{"compound": "N occupying a subsurface interstitial site under ferromagnetic Co(0001)", "system": "most favorable subsurface site in the top 2.15 Å for the most weakly adsorbed atom at a coverage of 4.2 N atoms per nm² (2 per supercell), the rest left on the surface", "method": "BEEF-vdW on rescaled rev-vdW-DF2 geometries", "remark": "the same calculation in rev-vdW-DF2 missed its lab check on pure metals", "E_rel with respect to N_ads [eV]": 0.94}
{"compound": "subsurface interstitial N under the Al/Ni-terminated NiAl(110) surface", "system": "the most weakly bound atom of an adsorbed layer of 10.0 N atoms/nm² (7 per cell), with the others left on the surface, most stable site up to 2.15 Å deep", "method": "rev-vdW-DF2", "remark": "this method missed its lab check on pure metals; the layer reconstructs the surface, and other reconstructions may be lower; reference state: metastable, as a structure with a displaced host atom lies over 1 eV lower", "E_rel with respect to N_ads [eV]": 0.65}
{"compound": "Cu(111) with subsurface interstitial N", "system": "weakest-bound N at 5.9 atoms/nm² (3/cell), most stable site at 2.15–4.3 Å depth, others still adsorbed", "method": "RPBE on rescaled rev-vdW-DF2 geometries", "remark": "the same calculation in rev-vdW-DF2 missed its lab check on pure metals; this atom moved to a lower site on the surface, so it may no longer be the most weakly bound; a whole plane shifted sideways, so it may depend on the slab's size; reference state: metastable, as a structure with two adatoms bonded lies lower", "E_rel with respect to N_ads [eV]": 0.64}
{"compound": "subsurface interstitial N under the stepped Mo(321) surface", "system": "the most weakly bound atom of an adsorbed layer of 10.8 N atoms/nm² (6 per cell), with the others left on the surface, most stable site up to 2.15 Å deep", "method": "rev-vdW-DF2", "remark": "this method missed its lab check on pure metals; metastable, as a structure with another adatom moved lies lower", "E_rel with respect to N_ads [eV]": 0.64}
{"compound": "subsurface N interstitial in Si-terminated h-MoSi2(10-11)", "system": "weakest-bound N at 9.8 atoms/nm² (7/cell), most stable site at 2.15–4.3 Å depth, others still adsorbed", "method": "RPBE on rescaled rev-vdW-DF2 geometries", "remark": "the same calculation in rev-vdW-DF2 missed its lab check on pure metals; the layer reconstructs the surface, and other reconstructions may be lower; a whole plane shifted sideways, so it may depend on the slab's size", "E_rel with respect to N_ads [eV]": 2.36}
{"compound": "subsurface N interstitial at the Sc-terminated ScSi(010) surface", "system": "axes c < a < b, 1.7×10¹⁴ N atoms/cm², most stable site at most 2.15 Å deep", "method": "RPBE on rescaled rev-vdW-DF2 geometries", "remark": "the same calculation in rev-vdW-DF2 missed its lab check on pure metals; reference state: run without spin, though it may be magnetic", "E_rel with respect to N_ads [eV]": 0.51}